Calculated properties

| crystal | space group | case | theory | result |
|---|---|---|---|---|
| Hf4C2AsS | P-6m2 | - | DFT (PBEsol) | formation energy -1.25 eV per atom |
| Ti$_{2}$ZnN | R$\bar{3}$m, #166 | +2.4% uniaxial strain along [1-100], other dimensions held | DFT (r2SCAN) | density of states within about 0.2 eV of the Fermi energy 0.581 states/eV per atom; average v$_{F}$ 3.098 10⁵ m/s; E(ε) − E(0) 6.455 meV/atom; uniaxial normal stress (compression negative) 6.702 GPa |
| lead zirconate titanate 50/50 | Pmm2, #25 | +0.75% biaxial strain in the (001) plane | PBE0 | computed minimum vertical band gap 4.345 eV |
| SrLu$_{2}$HfO$_{6}$ | R$\bar{3}$, #148 | +1% biaxial strain in the (0001) plane | hybrid DFT (HSE06) | lattice strain Δd/d$_{0}$ of the (0001) planes -0.555 % |